Calculated properties

Task: estimate the r2SCAN+rVV10 result for initially bare Si0.5Ge0.5(100), with buckled dimers (p(2×2)), after adsorbing 6.5 HF per nm² (1.23 nm² slab cell) (remark: a rebuilt layer, which a real surface needn't reach; from a provisional projection; one random arrangement of the alloy).
Answer: average ICOHP of intact back bonds to Ge and Si before modification, for surface Si that bonds to 1 added H -5.36 eV and mean ICOHP of the unbroken Si–Ge and Si–Si backbonds after surface modification (surface Si bound to 1 of the added H atoms) -5.61 eV